Relaxed structures from a DFT study of a Mo vacancy near the interface of amorphous HfO2 on monolayer MoS2

They can include metastable forms and reference structures, such as a clean host or a free molecule. Learned potentials proposed many of the starting structures, and made any amorphous part.

A periodic cell (H8Hf46Mo15O96S32, charge -4), relaxed in r2SCAN+rVV10:
197
Lattice="12.6898 0 0 0 10.9897 0 0 0 19.6023" pbc="T T T"
S 12.117 10.019 1.231
S 9.091 9.952 1.441
S 1.255 1.561 1.521
S 4.414 1.657 1.515
S 7.559 1.682 1.488
S 10.7 1.691 1.519
S 2.805 4.331 1.548
S 12.34 4.298 1.527
S 5.988 4.388 1.525
S 9.184 4.381 1.544
S 7.569 7.137 1.475
S 10.796 7.091 1.458
S 4.333 7.17 1.538
S 5.965 9.935 1.525
S 1.219 7.078 1.559
S 2.806 9.89 1.614
Mo 10.732 9.003 2.906
Mo 12.268 0.689 2.993
Mo 9.118 0.754 3.046
Mo 9.17 6.236 3.043
Mo 7.557 8.987 3.016
Mo 2.877 0.707 3.094
Mo 6.009 0.764 3.076
Mo 1.229 3.389 3.095
Mo 4.424 3.46 3.083
Mo 7.579 3.493 3.078
Mo 10.737 3.457 3.119
Mo 12.376 6.14 3.051
Mo 2.787 6.161 3.086
Mo 5.977 6.243 3.05
Mo 4.415 9.02 3.097
S 12.455 9.76 4.237
S 10.798 7.191 4.53
S 9.177 9.848 4.504
S 1.194 1.513 4.591
S 4.44 1.658 4.645
S 7.571 1.671 4.648
S 12.347 4.343 4.647
S 5.995 4.432 4.62
S 9.155 4.431 4.646
S 1.234 7.004 4.637
S 4.372 7.156 4.604
S 7.577 7.168 4.582
S 6.036 9.906 4.63
S 10.715 1.579 4.652
S 2.833 4.327 4.651
S 2.936 9.954 4.707
H 11.576 7.369 6.64
H 8.986 10.094 6.593
H 8.968 3.323 7.119
O 2.515 1.942 7.26
H 6.337 5.382 7.295
O 11.969 10.581 7.29
Hf 10.764 1.096 7.421
O 12.077 2.502 7.443
O 12.207 7.415 7.384
O 9.187 10.664 7.356
O 6.718 6.227 7.571
O 3.687 6.512 7.61
O 1.597 4.651 7.656
O 5.359 3.765 7.771
O 8.919 2.773 7.923
O 4.343 9.645 7.868
O 1.942 9.628 8.015
O 5.191 0.977 8.249
Hf 3.62 4.627 8.193
Hf 3.121 0.366 8.264
Hf 1.086 2.739 8.37
O 11.073 4.86 8.411
Hf 0.005 9.183 8.403
Hf 0.127 5.74 8.538
O 7.579 8.88 8.493
Hf 6.615 2.498 8.626
Hf 3.301 8.069 8.674
Hf 6.007 10.121 8.842
O 1.345 7.368 9.114
O 7.522 0.589 9.239
O 1.082 0.988 9.31
Hf 7.215 6.95 9.266
O 10.455 0.669 9.378
O 9.134 6.326 9.422
O 10.735 8.768 9.428
Hf 9.135 9.983 9.367
O 3.052 3.111 9.563
O 7.469 4.329 9.573
Hf 9.608 4.293 9.614
O 5.312 7.943 9.619
O 0.74 4.152 10.027
O 3.66 5.515 10.091
O 3.208 0.047 10.289
O 12.178 6.447 10.418
O 0.485 9.574 10.381
O 5.977 2.446 10.509
O 11.167 3.117 10.587
O 3.09 8.17 10.831
O 8.465 8.452 10.848
O 5.841 10.476 10.784
Hf 10.224 7.268 10.934
O 8.598 2.571 10.982
O 6.554 6.15 11.12
Hf 1.2 0.397 11.196
Hf 0.907 7.786 11.201
Hf 10.35 1.47 11.274
Hf 2.804 3.971 11.345
O 8.907 10.846 11.296
Hf 7.14 0.987 11.411
O 10.254 5.25 11.401
Hf 4.64 6.786 11.351
Hf 6.832 4.084 11.546
Hf 12.194 4.614 11.64
Hf 4.068 10.052 11.822
O 1.488 5.507 11.969
O 1.799 2.213 12.078
O 11.658 8.151 12.131
O 12.067 0.665 12.174
O 4.846 4.322 12.188
O 5.298 8.494 12.464
O 2.133 10.18 12.515
Hf 8.273 9.22 12.753
O 6.858 2.372 13.017
O 8.197 4.605 13.027
O 9.298 7.319 12.994
O 4.581 0.472 13.055
O 1.51 7.852 13.078
O 3.765 6.52 13.22
O 7.188 10.829 13.19
O 9.829 1.631 13.268
O 12.344 3.535 13.357
O 9.971 9.758 13.509
O 2.766 3.995 13.619
O 12.214 6.106 13.699
Hf 1.787 6.038 14.031
Hf 11.19 0.301 14.141
Hf 1.347 2.539 14.129
Hf 11.07 7.891 14.075
O 6.041 5.909 14.181
Hf 8.554 2.949 14.279
Hf 5.085 7.735 14.347
Hf 4.623 4.453 14.419
Hf 8.083 6.22 14.398
O 7.234 8.255 14.397
Hf 1.635 9.4 14.415
Hf 5.917 0.813 14.453
O 12.279 9.541 14.527
O 1.739 0.486 14.664
O 3.587 9.038 14.867
O 4.801 2.463 15.065
O 10.03 6.125 15.149
Hf 11.587 4.728 15.205
O 12.461 1.708 15.306
O 0.954 4.501 15.329
O 10.212 3.211 15.435
O 1.361 7.486 15.425
O 7.554 1.719 15.533
O 7.842 4.469 15.502
O 3.41 5.718 15.511
O 5.751 10.215 15.669
O 10.209 0.461 15.806
O 9.975 8.65 15.889
O 2.287 2.549 16.079
O 5.28 7.723 16.356
O 12.022 6.453 16.487
O 7.883 6.863 16.468
O 5.316 4.453 16.552
Hf 1.323 0.665 16.711
Hf 7.127 8.815 16.651
O 1.676 9.624 16.663
Hf 3.945 9.454 16.885
Hf 11.257 2.016 17.029
Hf 4.263 2.426 17.055
Hf 10.211 7.064 17.142
O 8.126 10.462 17.134
O 3.388 0.482 17.24
O 11.859 4.005 17.154
O 12.116 0.063 17.348
Hf 1.256 3.926 17.303
Hf 7.233 5.006 17.339
Hf 0.861 7.673 17.318
Hf 10.306 10.133 17.416
Hf 7.763 1.471 17.524
Hf 3.829 5.925 17.479
O 5.817 1.542 17.842
O 1.668 5.854 17.844
O 3.086 7.85 17.776
O 11.639 8.43 17.911
O 0.574 2.143 17.976
O 3.28 3.93 18.027
O 7.878 3.362 18.088
O 9.784 1.201 18.164
O 9.181 5.601 18.203
O 5.698 9.288 18.152
O 8.973 8.455 18.261
O 5.695 5.996 18.499
H 9.51 4.943 18.833
H 5.863 9.841 18.937
H 8.84 8.297 19.206
H 5.805 6.519 19.307

A periodic cell (H8Hf46Mo15O96S32, charge -4), relaxed in r2SCAN+rVV10:
197
Lattice="12.6898 0 0 0 10.9897 0 0 0 19.6023" pbc="T T T"
S 12.437 9.669 1.129
S 4.754 1.623 1.448
S 1.519 1.422 1.52
S 7.822 1.572 1.502
S 9.428 4.247 1.54
S 12.567 4.16 1.537
S 6.239 4.311 1.532
S 11.036 6.93 1.479
S 4.579 7.044 1.544
S 7.81 7.037 1.481
S 3.001 9.836 1.512
S 6.202 9.826 1.518
S 9.402 9.854 1.477
S 3.062 4.235 1.575
S 1.475 6.971 1.614
S 11.058 1.486 1.74
Mo 11.014 8.832 2.936
Mo 1.011 10.394 2.874
Mo 3.273 0.728 3.033
Mo 9.397 6.105 3.042
Mo 4.62 8.869 3.046
Mo 7.807 8.884 3.014
Mo 6.244 0.675 3.07
Mo 9.355 0.658 3.09
Mo 1.455 3.289 3.084
Mo 4.693 3.358 3.1
Mo 7.814 3.394 3.085
Mo 12.619 5.992 3.082
Mo 3.058 6.06 3.124
Mo 6.222 6.152 3.065
Mo 10.963 3.348 3.151
S 1.373 1.305 4.416
S 2.874 9.773 4.421
S 11.016 7.023 4.532
S 9.431 9.742 4.508
S 6.248 4.342 4.639
S 4.628 7.071 4.626
S 7.827 7.075 4.587
S 12.464 9.647 4.595
S 6.217 9.788 4.598
S 4.721 1.569 4.698
S 7.784 1.568 4.651
S 3.068 4.203 4.665
S 12.585 4.186 4.666
S 9.374 4.327 4.66
S 1.474 6.876 4.67
S 10.853 1.528 4.785
H 11.563 7.381 6.635
H 8.986 10.081 6.612
H 8.908 3.353 7.109
O 2.433 1.944 7.242
H 6.289 5.42 7.308
Hf 10.683 1.174 7.382
O 12.184 7.447 7.386
O 9.119 10.694 7.351
O 11.901 10.651 7.372
O 12 2.568 7.52
O 6.654 6.277 7.573
O 3.629 6.569 7.594
O 1.547 4.687 7.659
O 5.305 3.809 7.763
O 8.853 2.82 7.924
O 4.278 9.695 7.855
O 1.883 9.668 8.021
Hf 3.569 4.682 8.176
Hf 3.054 0.412 8.297
O 5.118 1.023 8.27
Hf 1.041 2.773 8.373
O 11.014 4.923 8.42
Hf 12.631 9.225 8.417
O 7.508 8.928 8.497
Hf 6.551 2.54 8.632
Hf 0.08 5.777 8.552
Hf 3.244 8.111 8.68
Hf 5.938 10.166 8.852
O 1.299 7.397 9.132
O 7.449 0.63 9.24
O 1.05 1.033 9.334
Hf 7.149 7.006 9.269
O 10.35 0.726 9.381
O 9.062 6.364 9.422
O 10.669 8.802 9.429
Hf 9.077 10.035 9.364
O 3.004 3.148 9.544
Hf 9.546 4.335 9.61
O 7.404 4.363 9.574
O 5.24 7.989 9.622
O 0.7 4.184 10.049
O 3.59 5.559 10.076
O 3.15 0.074 10.314
O 12.118 6.484 10.423
O 0.423 9.608 10.39
O 5.908 2.487 10.515
O 11.104 3.165 10.594
O 3.029 8.202 10.849
O 8.398 8.49 10.846
O 5.777 10.512 10.797
Hf 10.155 7.31 10.929
O 8.529 2.61 10.988
O 6.49 6.191 11.117
Hf 1.137 0.427 11.212
Hf 0.848 7.818 11.209
Hf 10.281 1.511 11.262
Hf 2.713 4.004 11.323
O 8.832 10.882 11.303
Hf 7.073 1.027 11.418
O 10.186 5.293 11.401
Hf 4.571 6.804 11.361
Hf 6.764 4.124 11.543
Hf 12.122 4.657 11.652
Hf 4.006 10.071 11.835
O 1.421 5.553 11.972
O 1.736 2.245 12.082
O 11.589 8.184 12.134
O 11.999 0.701 12.176
O 4.772 4.385 12.175
O 5.243 8.516 12.469
O 2.066 10.204 12.528
Hf 8.201 9.257 12.751
O 6.778 2.412 13.021
O 8.129 4.639 13.024
O 9.223 7.355 12.993
O 4.504 0.492 13.072
O 1.432 7.882 13.092
O 3.692 6.559 13.231
O 7.118 10.867 13.199
O 9.758 1.663 13.267
O 12.275 3.564 13.361
O 9.903 9.792 13.504
O 2.691 4.03 13.613
O 12.138 6.13 13.696
Hf 1.715 6.066 14.034
Hf 11.119 0.336 14.132
Hf 1.277 2.571 14.133
Hf 10.995 7.921 14.07
O 5.967 5.942 14.179
Hf 8.482 2.978 14.273
Hf 4.549 4.483 14.409
Hf 8.009 6.248 14.392
Hf 5.016 7.769 14.353
O 7.164 8.286 14.406
Hf 1.557 9.43 14.423
Hf 5.844 0.838 14.461
O 12.201 9.569 14.539
O 1.66 0.515 14.669
O 3.507 9.059 14.877
O 4.719 2.491 15.056
O 9.953 6.146 15.143
Hf 11.512 4.753 15.208
O 12.387 1.738 15.316
O 0.88 4.531 15.335
O 10.137 3.239 15.441
O 1.284 7.512 15.433
O 7.485 1.75 15.529
O 7.767 4.495 15.496
O 3.333 5.74 15.511
O 5.669 10.23 15.666
O 10.133 0.497 15.799
O 9.871 8.674 15.873
O 2.21 2.578 16.084
O 5.205 7.74 16.367
O 5.242 4.473 16.541
O 11.935 6.486 16.484
O 7.809 6.878 16.468
Hf 7.054 8.833 16.646
Hf 1.244 0.694 16.717
O 1.596 9.652 16.673
Hf 3.868 9.483 16.889
Hf 11.18 2.043 17.04
Hf 4.187 2.462 17.044
Hf 10.114 7.086 17.13
O 8.043 10.492 17.119
O 3.312 0.51 17.24
O 11.781 4.035 17.161
Hf 1.177 3.955 17.31
Hf 7.162 5.022 17.335
Hf 0.773 7.703 17.315
O 12.032 0.088 17.358
Hf 10.214 10.157 17.382
Hf 7.696 1.5 17.517
Hf 3.755 5.954 17.471
O 5.747 1.572 17.821
O 1.58 5.889 17.848
O 3.01 7.877 17.785
O 11.527 8.461 17.897
O 0.497 2.17 17.982
O 3.202 3.965 18.022
O 7.823 3.385 18.087
O 9.713 1.213 18.172
O 9.104 5.631 18.221
O 8.861 8.483 18.244
O 5.621 9.319 18.153
O 5.623 5.987 18.495
H 9.444 4.967 18.84
H 5.817 9.893 18.912
H 8.722 8.317 19.188
H 5.7 6.486 19.324

A periodic cell (H8Hf46Mo15O96S32, charge -4), relaxed in r2SCAN+rVV10:
197
Lattice="12.6898 0 0 0 10.9897 0 0 0 19.6023" pbc="T T T"
S 9.259 9.993 1.412
S 1.331 1.664 1.543
S 4.5 1.733 1.509
S 7.663 1.719 1.494
S 10.827 1.712 1.5
S 6.076 4.443 1.527
S 9.267 4.42 1.548
S 12.412 4.362 1.537
S 1.277 7.122 1.505
S 10.847 7.137 1.486
S 4.426 7.223 1.525
S 7.654 7.195 1.483
S 2.941 9.995 1.522
S 6.064 9.993 1.504
S 2.89 4.421 1.55
S 0.077 9.747 2.007
Mo 9.24 0.786 3.049
Mo 6.057 6.303 3.048
Mo 10.732 9.003 3.002
Mo 7.664 9.068 3.006
Mo 2.959 0.812 3.083
Mo 6.087 0.818 3.063
Mo 12.359 0.857 3.087
Mo 1.316 3.486 3.106
Mo 4.507 3.53 3.087
Mo 7.662 3.541 3.076
Mo 10.814 3.486 3.124
Mo 2.89 6.247 3.079
Mo 12.411 6.194 3.058
Mo 9.238 6.272 3.058
Mo 4.514 9.06 3.065
S 0.082 9.704 4.049
S 1.322 1.64 4.623
S 4.526 1.719 4.644
S 7.66 1.708 4.627
S 6.081 4.489 4.621
S 1.293 7.135 4.587
S 4.462 7.225 4.599
S 7.646 7.238 4.577
S 10.841 7.191 4.578
S 9.238 9.915 4.563
S 2.96 9.994 4.63
S 6.105 9.959 4.612
S 10.775 1.632 4.707
S 2.922 4.431 4.66
S 12.417 4.41 4.657
S 9.226 4.463 4.652
H 8.949 10.107 6.619
H 11.553 7.336 6.663
H 8.961 3.289 7.131
O 11.961 10.508 7.22
O 2.526 1.937 7.292
H 6.33 5.383 7.264
Hf 10.783 1.046 7.427
O 12.201 7.388 7.394
O 9.17 10.656 7.392
O 12.078 2.466 7.467
O 6.708 6.218 7.571
O 3.674 6.492 7.614
O 1.581 4.632 7.67
O 5.348 3.742 7.778
O 8.902 2.757 7.946
O 4.33 9.621 7.878
O 1.927 9.607 8.02
Hf 3.607 4.604 8.192
Hf 3.113 0.344 8.277
O 5.181 0.953 8.262
Hf 1.084 2.721 8.395
O 11.059 4.837 8.421
Hf 12.682 9.156 8.416
O 7.567 8.857 8.51
Hf 6.603 2.48 8.635
Hf 0.11 5.717 8.552
Hf 3.286 8.045 8.682
Hf 5.995 10.098 8.853
O 1.324 7.355 9.123
O 7.507 0.567 9.257
O 1.062 0.956 9.313
Hf 7.197 6.923 9.274
O 10.478 0.625 9.389
O 9.119 6.306 9.431
O 10.721 8.741 9.435
Hf 9.122 9.96 9.386
O 3.039 3.097 9.58
O 7.447 4.32 9.584
Hf 9.588 4.271 9.62
O 5.294 7.919 9.628
O 0.729 4.131 10.046
O 3.637 5.502 10.095
O 3.19 0.03 10.3
O 12.161 6.425 10.43
O 0.467 9.553 10.393
O 5.96 2.429 10.518
O 11.151 3.099 10.594
O 3.07 8.152 10.841
O 5.823 10.454 10.796
Hf 10.205 7.246 10.945
O 8.45 8.433 10.863
O 8.582 2.552 10.98
O 6.535 6.133 11.134
Hf 1.183 0.377 11.205
Hf 0.888 7.765 11.215
Hf 10.332 1.452 11.276
O 8.891 10.83 11.306
Hf 7.121 0.968 11.419
Hf 2.777 3.958 11.355
O 10.234 5.229 11.414
Hf 4.619 6.763 11.362
Hf 6.809 4.067 11.556
Hf 12.171 4.593 11.655
Hf 4.048 10.031 11.832
O 1.461 5.495 11.984
O 1.775 2.196 12.088
O 11.638 8.131 12.143
O 12.05 0.648 12.182
O 4.822 4.309 12.197
O 5.272 8.474 12.476
O 2.112 10.161 12.526
Hf 8.251 9.201 12.766
O 6.838 2.355 13.023
O 8.174 4.587 13.037
O 9.277 7.3 13.008
O 4.558 0.454 13.063
O 1.485 7.835 13.094
O 3.738 6.502 13.23
O 7.167 10.813 13.202
O 9.81 1.618 13.271
O 12.318 3.514 13.373
O 9.951 9.742 13.516
O 2.737 3.978 13.631
O 12.187 6.087 13.717
Hf 1.76 6.021 14.047
Hf 11.171 0.286 14.138
Hf 1.321 2.521 14.141
Hf 11.047 7.872 14.086
O 6.014 5.893 14.191
Hf 8.529 2.931 14.289
Hf 4.596 4.437 14.428
Hf 8.056 6.201 14.407
Hf 5.055 7.717 14.359
O 7.207 8.237 14.407
Hf 1.607 9.383 14.429
Hf 5.892 0.793 14.464
O 12.251 9.525 14.542
O 1.708 0.467 14.673
O 3.553 9.014 14.886
O 4.771 2.444 15.071
Hf 11.557 4.713 15.225
O 10.002 6.106 15.166
O 12.435 1.682 15.33
O 0.924 4.486 15.345
O 10.187 3.193 15.446
O 1.322 7.469 15.442
O 7.524 1.708 15.544
O 7.815 4.452 15.51
O 3.383 5.705 15.518
O 5.711 10.195 15.676
O 10.186 0.448 15.803
O 9.947 8.629 15.889
O 2.252 2.53 16.09
O 5.249 7.704 16.368
O 11.985 6.442 16.517
O 7.853 6.842 16.473
O 5.284 4.436 16.558
Hf 1.284 0.647 16.722
Hf 7.089 8.793 16.663
O 1.635 9.607 16.681
Hf 3.913 9.441 16.904
Hf 11.223 2 17.047
Hf 4.229 2.407 17.06
O 8.087 10.454 17.105
O 3.349 0.467 17.243
O 11.828 3.987 17.171
Hf 10.17 7.05 17.159
Hf 1.226 3.907 17.318
Hf 7.199 4.991 17.346
Hf 0.827 7.654 17.337
O 12.069 0.047 17.395
Hf 10.247 10.118 17.389
Hf 7.724 1.458 17.538
Hf 3.796 5.908 17.487
O 1.638 5.836 17.844
O 3.052 7.832 17.785
O 5.779 1.524 17.852
O 11.588 8.427 17.948
O 0.542 2.123 17.99
O 3.249 3.91 18.033
O 7.852 3.349 18.089
O 9.741 1.175 18.166
O 9.14 5.597 18.225
O 8.903 8.449 18.248
O 5.665 9.276 18.164
O 5.662 5.983 18.502
H 9.462 4.954 18.875
H 5.832 9.824 18.954
H 8.749 8.286 19.19
H 5.75 6.5 19.319

A periodic cell (H8Hf46Mo15O96S32, charge -3, net moment 1 μB), relaxed in r2SCAN+rVV10:
197
Lattice="12.6898 0 0 0 10.9897 0 0 0 19.6023" pbc="T T T"
S 10.889 6.979 1.432
S 12.363 9.828 1.376
S 4.551 1.533 1.532
S 7.695 1.54 1.482
S 10.871 1.545 1.517
S 9.328 4.238 1.522
S 12.509 4.21 1.499
S 6.117 4.253 1.529
S 4.522 7.043 1.546
S 7.703 7.011 1.472
S 6.123 9.805 1.533
S 9.267 9.814 1.457
S 1.391 1.453 1.557
S 2.951 4.237 1.552
S 3.019 9.784 1.558
S 1.382 7.4 2.096
Mo 9.271 0.627 3.043
Mo 12.409 0.557 3.039
Mo 12.392 6.009 3.05
Mo 9.297 6.101 3.026
Mo 10.855 8.831 2.953
Mo 7.711 8.861 3.025
Mo 3.023 0.578 3.104
Mo 6.148 0.631 3.084
Mo 1.375 3.318 3.113
Mo 4.55 3.336 3.107
Mo 10.905 3.339 3.098
Mo 7.722 3.354 3.06
Mo 3.056 6.016 3.12
Mo 6.14 6.108 3.06
Mo 4.602 8.858 3.105
S 1.376 7.364 4.145
S 9.311 9.734 4.522
S 12.46 9.701 4.454
S 1.337 1.413 4.598
S 7.719 1.544 4.637
S 10.844 1.487 4.646
S 6.157 4.282 4.622
S 9.3 4.287 4.617
S 4.592 7.025 4.65
S 7.733 7.031 4.587
S 10.864 7.04 4.557
S 6.189 9.778 4.642
S 4.577 1.522 4.666
S 2.974 4.232 4.708
S 12.484 4.262 4.67
S 3.054 9.785 4.667
H 9.001 10.103 6.613
H 11.552 7.383 6.662
H 8.956 3.366 7.126
O 2.482 1.978 7.253
H 6.299 5.402 7.342
O 12.253 7.443 7.336
O 11.938 10.645 7.333
O 12.043 2.554 7.43
O 9.157 10.71 7.354
Hf 10.726 1.149 7.461
O 1.562 4.705 7.64
O 6.671 6.267 7.571
O 3.62 6.576 7.587
O 5.326 3.819 7.77
O 8.9 2.808 7.924
O 4.304 9.703 7.875
O 1.909 9.681 8.016
Hf 3.586 4.686 8.191
Hf 3.087 0.423 8.292
O 5.154 1.028 8.258
Hf 1.054 2.788 8.359
O 11.032 4.924 8.408
Hf 12.664 9.222 8.407
O 7.544 8.925 8.494
Hf 6.575 2.544 8.634
Hf 0.098 5.775 8.568
Hf 3.265 8.122 8.683
Hf 5.973 10.169 8.848
O 1.308 7.419 9.125
O 7.487 0.634 9.24
O 1.053 1.049 9.316
Hf 7.175 6.998 9.266
O 10.417 0.709 9.401
O 9.091 6.371 9.427
O 10.699 8.796 9.408
Hf 9.1 10.022 9.377
O 3.012 3.167 9.55
Hf 9.572 4.342 9.617
O 7.434 4.368 9.57
O 5.273 7.99 9.617
O 0.691 4.202 10.011
O 3.624 5.57 10.08
O 3.167 0.105 10.308
O 12.143 6.494 10.435
O 0.441 9.629 10.377
O 5.934 2.491 10.512
O 11.126 3.162 10.589
O 3.053 8.221 10.838
O 8.431 8.501 10.849
O 5.798 10.522 10.788
Hf 10.184 7.31 10.938
O 8.554 2.616 10.992
O 6.514 6.193 11.117
Hf 1.157 0.452 11.201
Hf 0.864 7.846 11.205
Hf 10.305 1.521 11.289
Hf 2.777 4.012 11.346
O 8.865 10.89 11.302
Hf 7.099 1.031 11.418
O 10.216 5.294 11.403
Hf 4.601 6.831 11.356
Hf 6.793 4.128 11.545
Hf 12.156 4.657 11.649
Hf 4.027 10.093 11.829
O 1.457 5.535 11.964
O 1.756 2.267 12.075
O 11.612 8.208 12.133
O 12.028 0.713 12.185
O 4.8 4.37 12.182
O 5.26 8.535 12.467
O 2.083 10.22 12.513
Hf 8.234 9.265 12.757
O 6.807 2.416 13.021
O 8.154 4.645 13.025
O 9.253 7.361 12.993
O 4.528 0.513 13.063
O 1.466 7.89 13.077
O 3.723 6.564 13.225
O 7.141 10.872 13.194
O 9.785 1.668 13.278
O 12.296 3.568 13.364
O 9.932 9.8 13.514
O 2.726 4.034 13.625
O 12.165 6.135 13.672
Hf 1.748 6.072 14.021
Hf 11.153 0.338 14.141
Hf 1.304 2.582 14.134
Hf 11.029 7.925 14.073
O 5.993 5.952 14.18
Hf 8.504 2.986 14.279
Hf 4.581 4.492 14.422
Hf 8.034 6.257 14.392
Hf 5.041 7.781 14.35
O 7.189 8.296 14.405
Hf 1.591 9.445 14.409
Hf 5.868 0.85 14.457
O 12.234 9.573 14.545
O 1.688 0.532 14.663
O 3.539 9.082 14.868
O 4.748 2.5 15.068
O 9.976 6.152 15.14
Hf 11.537 4.762 15.188
O 12.416 1.749 15.323
O 0.905 4.55 15.332
O 10.162 3.247 15.44
O 1.334 7.524 15.41
O 7.504 1.758 15.535
O 7.789 4.502 15.496
O 3.357 5.75 15.515
O 5.698 10.247 15.669
O 10.161 0.504 15.804
O 9.909 8.686 15.88
O 2.233 2.595 16.089
O 11.967 6.524 16.433
O 5.225 7.753 16.366
O 5.267 4.488 16.548
O 7.835 6.891 16.467
Hf 7.079 8.847 16.645
Hf 1.266 0.713 16.715
O 1.622 9.67 16.657
Hf 3.892 9.502 16.884
Hf 11.201 2.064 17.034
Hf 4.209 2.478 17.053
Hf 10.15 7.095 17.125
O 8.069 10.501 17.137
O 3.333 0.526 17.245
O 11.799 4.065 17.154
Hf 1.196 3.984 17.308
Hf 7.189 5.035 17.334
Hf 0.798 7.725 17.277
O 12.059 0.108 17.37
Hf 10.245 10.171 17.389
Hf 7.71 1.511 17.522
Hf 3.785 5.977 17.47
O 5.763 1.592 17.849
O 3.029 7.895 17.784
O 1.581 5.92 17.897
O 11.576 8.462 17.912
O 0.519 2.2 17.984
O 3.222 3.994 18.023
O 7.843 3.397 18.096
O 9.732 1.234 18.17
O 9.138 5.634 18.206
O 8.904 8.485 18.242
O 5.644 9.33 18.151
O 5.65 6.003 18.498
H 9.488 4.943 18.786
H 5.825 9.933 18.889
H 8.768 8.328 19.186
H 5.748 6.532 19.305
